DFT results

compound	symmetry	theory	remark	net spin moment [μ_B/atom]
Sr2Pt	Fm-3m	r2SCAN+rVV10	-	0.00
ReAu5Bi6Sb6	P-3	r2SCAN	-	0.00
NiSO4 (nickel sulfate)	Cmcm	r2SCAN	-	0.00
ErPdCu4	F-43m	r2SCAN	4f moments left out	0.00
PbH6C2P2O6	P63	r2SCAN+rVV10	-	0.00
Cu16SiB16S31	P2	r2SCAN	-	0.00
Ti3CuO	Cmcm	r2SCAN	-	0.00
Co5Ge	P4/mmm	r2SCAN	-	1.42
K12Zn5GeS12	P1	HSE06	-	0.00
TiNbN2	P63/mmc	r2SCAN	the magnetic order is undecided	0.09
LaYRu4Si4	P4mm	r2SCAN	-	0.00
Ta2TcB2	Pnnm	r2SCAN	-	0.00
AlSnTaO6	P42nm	r2SCAN	-	0.00
Cs2CuAsSe4	I-4	HSE06	-	0.00
CsRh6Al4As2	P4/mmm	r2SCAN	-	0.00
KTiON	P4/nmm	r2SCAN	-	0.00
GdSI	Pmmn	vdW-DF-cx	-	0.00
Na5Al32Ge4	P4mm	r2SCAN+rVV10	-	0.00
NaBiTe2	Fd-3m	r2SCAN	-	0.00
Li8Te2SeS	I4/mmm	r2SCAN	-	0.00
BaZr4Ti22Tc24	P4/mmm	r2SCAN	-	0.00
Sr5O4Te	Cmcm	r2SCAN	-	0.00
Co6AlSi	P4/mmm	r2SCAN	-	1.13
Tl3Ta24S16	P-1	r2SCAN	-	0.00
CaSc4O6	Cmcm	r2SCAN	-	0.00
Pr8CoV3O16(AsO4)4	I-42m	r2SCAN	4f moments left out	0.00
Ag2MgSn3Se2S6	R-3m	r2SCAN	-	0.00
Ca4NiAu3	Cm	r2SCAN	-	0.00
Bi2UO6 (bismuth uranate)	P-3m1	r2SCAN	-	0.00
ScTa3N6	Ia-3	r2SCAN	-	0.00
Ag2Ir2O7	Fd-3m	r2SCAN	the magnetic order is undecided	0.12
Cu2Ga3Al3TeS9	P1	r2SCAN	-	0.00